First-principles data

[r²SCAN+D3(BJ)-ATM+SOC] Ba2AuCuAs2(11-20) in P-6m2, thickness t = 4.4 Å (remark: doubtful: it includes the strain energy of another functional's geometry): surface energy per unit area = 0.77 J/m^2
[r2SCAN meta-GGA] Nb3B2 in P4/mbm, Br_B, substitution level 1/12: mean density of states in a window of roughly ±0.4 eV centred on EF = 0.305 states/eV per atom
[r²SCAN+D3(BJ)] tetradymite-type Sb2SeTe2, Si_Te, substitution level 1/14: lattice parameter a = 4.170 Å, c-axis lattice parameter = 30.25 Å, doped-site bond distance d_avg, averaged over the 3 nearest neighbours = 2.672 Å, change in average atomic volume = -2.330 %
[MS-B86bl] CaZn2AlSi in I-4m2, V_Ca⁰, vs. pure elements, 25 atoms/cell (remark: doubtful: it includes the strain energy of another functional's geometry): E_form = 2.72 eV
[HSE06 hybrid DFT] RhSn2 in I4/mcm, Cd_Sn, substitution level 1/16: mean density of states in a window of roughly ±0.4 eV centred on EF = 0.321 states/eV per atom
[r2SCAN meta-GGA] mcbirneyite (Cu3V2O8), Cr_V, substitution level 1/4: mean density of states in a window of roughly ±0.4 eV centred on EF = 0.137 states/eV per atom, electron spin polarization in an energy window around EF = -95.10 %, net spin magnetic moment per cell = 5 μ_B, largest single-site spin moment (m_max) = 0.680 μ_B
[GGA-PBEsol] Cu3Sn in P63/mmc, Pb substituting for Cu, 1 in 18 (remark: doubtful): energy of substitution = 2.13 eV
[HSE12s] Nb7Ru(100) in I4/mmm, thickness t = 4.6 Å: mean density of states in a window of roughly ±0.2 eV centred on EF = 1.095 states/eV per atom
[r2SCAN meta-GGA] ZnMn2Te4 in I4_1/amd: mean density of states in a window of roughly ±0.4 eV centred on EF = 0.360 states/eV per atom, electron spin polarization in an energy window around EF = 89.55 %, largest single-site spin moment (m_max) = 4.216 μ_B
[r2SCAN meta-GGA] Mg8ScPt6 in R-3: cell volume per atom = 18.6 Å³ per atom
[r2SCAN meta-GGA] ordered Hg0.25Cd0.75S0.5Se0.5 in Cm: cell volume per atom = 27.3 Å³ per atom
[GGA-PBEsol] Cr2PtRh5 in Fmm2, close pair: mean density of states in a window of roughly ±0.4 eV centred on EF = 0.970 states/eV per atom, electron spin polarization in an energy window around EF = 38.37 %, net spin magnetic moment per cell = 5.757 μ_B, largest single-site spin moment (m_max) = 1.907 μ_B, pair interaction energy (negative = attractive) = 0.028 eV